Simulation summary

amorphous Ga-Zn mixed oxide with a molar Ga-to-Zn ratio of 1:1, Ga atom (bonded to 4 O; 3.73 Å from the defect) at interstitial H (charge -1; as a hydroxyl; nearest metals Ga at 2.2 Å, Ga at 2.4 Å, Zn at 2.4 Å, Zn at 2.6 Å and Zn at 2.7 Å) by r²SCAN (remark: such values missed their lab check; a learned potential made the glass; metals trap two of the electrons, and in HSE06 such forms are almost never as stable as charge +1; includes a lasting rearrangement of the glass) -> quadrupole interaction constant C_Q of the ⁷¹Ga nucleus 20.2 MHz, quadrupole asymmetry parameter η 0.67
amorphous In-Zn mixed oxide with a molar In-to-Zn ratio of 1:5, O atom (bonded to 3 Zn at 1.89 to 1.93 Å), sample 1, generated by quenching, no defect introduced by HSE06 on r2SCAN geometries (remark: such values missed their lab check; a learned potential made the glass) -> ¹⁷O quadrupole coupling constant (C_Q) 3.06 MHz